F_i in a-In-Ga-Zn-O (In:Ga:Zn = 1:1:4), at a site where it rests at charge -1 as a fluoride ion, with F bonded to Zn at 2.01 Å, In at 2.40 Å, Zn at 2.49 Å, In at 2.57 Å, Fermi level at the conduction band minimum, against ½F2
functional: DD-PBE0
remark: a learned potential made the glass; not checked against measurements; one site in one model
E_f (q = -1): -3.13 eV

reaction AlH2(iPr-amd)* → AlH(iPr-amd)* + H* on Al/Co-terminated CoAl(110), iPr-amd: N,N'-diisopropylacetamidinate
functional: r²SCAN+rVV10//rev-vdW-DF2
remark: the same calculation in rev-vdW-DF2 missed its lab check; the slab's lower magnetic state isn't used
transition-state energy relative to the adsorbed reactant: 0.06 eV
transition-state energy relative to the gas-phase reactant: -4.40 eV

lone sodium atom on a free-standing one-layer 1T-PtSe2 membrane with two Se vacancies, one in each face and as near each other as possible, adatom at its adsorption site, supercell with 46 sheet atoms
functional: r²SCAN+rVV10
energy of the highest occupied state referenced to the atom-side vacuum level: -4.72 eV
lowest unoccupied level relative to vacuum on the atom side: -4.23 eV

gas-phase dissociation HfCl(OMe)2 → Hf(OMe)2 + Cl
functional: r²SCAN-D4//ωB97X-D3(BJ)
remark: not checked against measurements
bond dissociation energy (BDE) at 0 K: 5.62 eV

isolated Mo adatom on Ru(0001) under 3% biaxial compressive strain
functional: GGA-PBEsol
remark: not checked against measurements
ΔE_hop, easy direction: 0.556 eV

neutral Sr atom interacting with a neutral Pt atom in vacuum, lowest potential curve found, separated-atom asymptote set to zero
functional: scalar-relativistic Hartree-Fock
remark: not checked against measurements
interatomic potential at 0.8 Å: 645.6 eV
interatomic potential at 0.9 Å: 392.9 eV
interatomic potential at 1 Å: 241.7 eV

net reaction IrH(PF3)4 + 1/2 CH3OH → Ir + 4 PF3 + 1/2 CH4 + 1/2 H2O (solid Ir, all other species gaseous)
functional: ωB97M-V with measured sublimation enthalpies
remark: this method missed its lab check
enthalpy change of the reaction at 298 K: 1.77 eV

N* on Si-terminated PtSi(011) (lattice axes b < a < c)
functional: rev-vdW-DF2
remark: this method missed its lab check; the surface itself rearranges
E_f (vs. NH3(g), H2(g)): 1.55 eV

amorphous In-Ga-Zn oxide (In:Ga:Zn = 2:2:1), O atom (bonded to 2 In and 1 Ga at 1.87 to 2.16 Å), defect-free, quenched sample 5
functional: LAK on r²SCAN geometries
remark: such values missed their lab check; a learned potential made the glass
¹⁷O quadrupolar coupling constant C_Q: 4.27 MHz

underdense amorphous InGaZnO4 of density 4.75 g/cm³, O vacancy (charge +1; the missing O was bonded to 3 In; nearest metals In at 2.0 Å, In at 2.3 Å, In at 2.4 Å, Ga at 3.3 Å and Ga at 3.7 Å)
functional: r²SCAN
remark: not checked against measurements; a learned potential made the glass; this form is never the stable one in HSE06
standard deviation σ of the entire In, Ga and H hyperfine pattern in ESR: 400.5 mT
standard deviation of the full EPR spectrum due to In, Ga and H hyperfine splittings excluding the largest-contributing nucleus: 55.8 mT
effective fraction of the ~170-atom cell over which the spin is delocalised (participation ratio): 0.047

rutile SnO2 in P4_2/mnm, B at the Sn position, charge state -1, off-site B (interstitial–vacancy-like), free-carrier scattering neglected, defect concentration 1×10²⁰ cm⁻³, directionally averaged
functional: PBEsol (partly with r²SCAN force constants) + T-matrix and Boltzmann transport
remark: the same calculation in r2SCAN missed its lab check on dopants that give free carriers; the defect's scattering is probably a little low
κph at T = 200 K: 31.4 W m-1 K-1
κph at T = 400 K: 18.0 W m-1 K-1
κph at T = 600 K: 12.7 W m-1 K-1

single Al dopant replacing a host atom 1.2 Å under the Rh(110) surface
functional: RPBE on rescaled rev-vdW-DF2 geometries
remark: the same calculation in rev-vdW-DF2 missed its lab check on pure metals; reference state: run without spin, though it may be magnetic
energy change on moving the impurity to this site from an equivalent site 5.2 Å below the surface: -0.18 eV

amorphous InGaZnO_x (In/Ga/Zn molar ratio 1/3/6), O atom (neighbours Zn at 1.86 Å (which has 3 O), Zn at 1.90 Å (4 O), Zn at 1.94 Å (4 O); 2.72 Å from the defect) at an O vacancy holding one H (charge -1; as H on metal; the missing O was bonded to 1 In, 1 Ga and 1 Zn; nearest metals Ga at 2.1 Å, Zn at 2.3 Å, Zn at 3.1 Å, In at 3.4 Å and Zn at 3.5 Å)
functional: LAK ΔSCF on r²SCAN geometries
remark: not checked against measurements; a learned potential made the glass; it may ionize in a larger cell; metals trap two of the electrons, and in HSE06 such forms are almost never as stable as charge +1; without the cell's charged background, about 0.2 eV higher per unit of positive charge
O 1s core-level binding energy shift relative to the O average in the defect-free film: -0.18 eV

CH3OH(ads) → CH3(ads) + OH(ads) on mixed-terminated (Co/Si) CoSi(100)
functional: RPBE//rev-vdW-DF2
transition-state energy relative to the adsorbed reactant: 1.39 eV
transition-state energy relative to the gas-phase reactant: 1.12 eV

reaction VOCl2(g) + e⁻ → VOCl⁻(g) + Cl(g)
functional: ωB97M-V//ωB97X-D3(BJ)
remark: not checked against measurements
0 K thermochemical threshold energy: 2.20 eV

amorphous HfO2 with 6.7 OH/nm², reaction O-[C6H11]* + Ru(EtCp)2 → O-Ru(EtCp)* + [C6H11]EtCp (Ru(EtCp)2 = bis(ethylcyclopentadienyl)ruthenium) at a full inhibitor layer of 3-hexyne (bound by hexyne + H* → C6H11*; 2.5 per nm²), less one molecule per cell,, supercell area of 1.19 nm²
functional: r²SCAN+rVV10
remark: not checked against measurements; crowded by its periodic images; one patch of a glass that a learned potential made
transition-state energy relative to the adsorbed state: 3.44 eV

bare tetragonal SrTiO3(001), SrO-ended, etch step PF3(g) → F (on 3 Sr and 1 Ti) + PF2 (on 1 O and 2 Sr) (PF3 breaking its P-F bond), 1.21 nm² cell
functional: r²SCAN+rVV10
remark: the path starts from an adduct; the saddle covers only a later part of the step; the saddle may be that of another motion
zero-point energy (ZPE) contribution to the barrier height, relative to the path's starting point: 0.00 eV

dissociation of SiH2N(C(CH3)(NCH(CH3)2))(CH(CH3)2)* into iPr-amd* and SiH2* on the Cu(111) surface, iPr-amd: N,N'-diisopropylacetamidinate
functional: harmonic transition-state theory on optB88-vdW//rev-vdW-DF2
remark: the same calculation in rev-vdW-DF2 missed its lab check on barriers
log10 of the forward rate constant in s⁻¹ at 200 °C: 3.8
log10 of the forward rate constant in s⁻¹ at 300 °C: 5.2
log10 of the forward rate constant in s⁻¹ at 400 °C: 6.3
log10(k_rev/s⁻¹) at 300 °C, per site at unit coverages: 10.0

tetragonal La2Rh2Cd in P4/mbm, DFT-r2SCAN optimised crystal structure
functional: r²SCAN + Boltzmann transport with a constant relaxation time
remark: this method missed its lab check on Hall coefficients for a constant mean free path
ordinary RH at 295 K (H ∥ a, low-field limit, negative if electron-like): -4.82 ×10⁻¹⁰ m³/C
initial slope dρ_H/dB of the ordinary Hall resistivity at 295 K for B ∥ c (negative if electron-like): -11.4 ×10⁻¹⁰ m³/C
ordinary Hall coefficient R0 in the weak-field limit at 295 K, averaged over directions (negative for electron-like carriers): -7.03 ×10⁻¹⁰ m³/C

Al at the coincidence interface of Cu(111) with Ta-terminated WC-type TaN(0001), one solute atom per 0.66 nm², matched at 4:3 surface cells, rotated by 30°, TaN strained by -0.6% and -0.6%
functional: r²SCAN
remark: this method missed its lab check; an idealized interface, with no sites tried inside the TaN; the host has moments that may be an artifact; the conductor would break within itself first
Rice-Wang change in work of separation per solute atom, solute on the Cu fracture surface (negative if embrittling): 0.01 eV
change in work of separation per unit area (solute on the Cu fracture surface): 0.00 J m⁻²

gaseous Hf(NH2), name: amidohafnium
functional: ωB97M-V//ωB97X-D3(BJ)
remark: spin-contaminated
Hf 5d contribution to the orbital from which the electron is removed in vertical ionisation: 90 %
fraction of the orbital vacated by vertical ionization not spanned by the occupied free-atom shells: 10 %
r_rms of the orbital vacated on vertical ionisation: 1.4 Å

CHC(CH)N on Si-terminated CoSi2(111)
functional: RPBE//rev-vdW-DF2
remark: the same calculation in rev-vdW-DF2 missed its lab check
formation energy E_f with respect to gaseous CH4, NH3 and H2: 5.72 eV

single Pb adatom on suspended graphene with a six-atom vacancy formed by removing one hexagonal ring, at the relaxed adatom position
functional: r²SCAN+rVV10
remark: this method missed its lab check
perpendicular distance from the mid-plane of the sheet: 0.42 Å

gaseous IF6, name: iodine hexafluoride
functional: binary-encounter-Bethe (BEB) theory on Hartree-Fock orbitals with an ωB97M-V threshold
remark: not checked against measurements; its ionization threshold is unsure
12 eV total electron ionisation (EI) cross-section: 0.0228 Å²
15 eV total electron ionisation (EI) cross-section: 0.104 Å²
20 eV total electron ionisation (EI) cross-section: 0.374 Å²
30 eV total electron ionisation (EI) cross-section: 2.78 Å²
50 eV total electron ionisation (EI) cross-section: 5.97 Å²
70 eV total electron ionisation (EI) cross-section: 7.52 Å²